Simulation summary

[r2SCAN meta-GGA] Au12 Cu3 V1 (space group P4/mmm, tetragonal): vanadium 3d density of states at the Fermi energy per eV per vanadium atom = 2.10, copper 3d density of states at the Fermi energy per eV per copper atom = 0.052, gold 5d density of states at the Fermi energy per eV per gold atom = 0.13
[r²SCAN+rVV10] La5 Ru2 Te2 (space group Cmce, orthorhombic): tellurium 5s occupation number per atom = 1.6, Te 5s-band center vs. E_F (occupied states) = -11.75 eV, tellurium 5p occupation number per atom = 4.4, Te 5p-band center vs. E_F (occupied states) = -3.52 eV
[r2SCAN meta-GGA] AgZn3Ga4 (space group C2/m): ⟨V_Bader⟩(Ag) = 17.9 Å³, ⟨V_Bader⟩(Zn) = 14.4 Å³, ⟨V_Bader⟩(Ga) = 18.2 Å³
[r2SCAN meta-GGA] Ba1 La1 Ni4 Si2 (space group P-6m2, hexagonal): calculated bandgap energy = 0.0 eV